DFT results

DFT (r2SCAN) gives diffusion of the interstitial H along the Σ19 (331)[1-10] symmetric tilt grain boundary in diamond-cubic Si (charge -1) (remark: not checked against measurements; no finite-size charge correction) a migration barrier (along [1-10]) of 0.24 eV.

hybrid DFT (HSE06) gives monoclinic (P21/c) HfO2 with La on 12.5% of cation sites and F on 6.25% of anion sites (no applied stress, one SQS realization with cell contents Hf28La4O60F4) a mean static permittivity (at fixed strain) of 18.5, a lowest principal static permittivity (at fixed strain) of 16.5, a middle principal static permittivity (at fixed strain) of 18.1 and a highest principal static permittivity (at fixed strain) of 20.8.

LDA on r2SCAN+rVV10 geometries predicts that the Pt(111)/wz-Al0.67Sc0.33N(0001)/Pt(111) heterostructure under short-circuit conditions (8 cation planes, ordered alloy with zigzag minority-cation chains, fcc Pt in-plane strained to the film, abrupt interfaces and one domain, metal atoms of the top electrode's first plane replaced by Nb, polarization pointing into the film from the top interface) (remark: the same calculation in HSE06 missed its lab check; an electrode reconstructed) has an electron barrier (interface that the polarization points away from) of 0.58 eV, an electron barrier (interface that the polarization points toward) of 1.89 eV, a hole barrier (interface that the polarization points away from) of 2.28 eV and a hole barrier (interface that the polarization points toward) of 0.98 eV.

HSE06 at r2SCAN's lattice predicts that a pair made of Be on the Ga site and a Ga antisite on the As site in gallium arsenide (charge -1, C3v symmetry, local vibrational mode: the highest of 2, 2-fold degenerate) has a harmonic wavenumber (64-site cell, one k-point) of 560 cm-1.